First-principles data

When AgCuCs6O2 (space group P-6m2) is calculated with PBEsol, the energy relative to the composition-weighted average of Cs3AgO and Cs3CuO in their P63/mmc forms is 0.271 meV atom⁻¹.